r²SCAN run on β-NaFeO2-type LiInS2, neutral vacant indium site (Va_In), periodic cell with 32 atoms finished: M_tot per cell = 1 Bohr magnetons, largest atomic spin magnetic moment = 0.400 Bohr magnetons
PBEsol run on Nb3N2 in R-3c, neutral Nb vacancy, 40-atom cell finished: average DOS within approximately ±0.4 eV of the Fermi level = 0.388 states/eV per atom